Compound & Space group & Functional & Remark & Maximum zone-center phonon frequency (no LO-TO splitting) [cm⁻¹] \\
\hline
SrHfO3 & #74 & PBEsol & without LO-TO splitting & 820 \\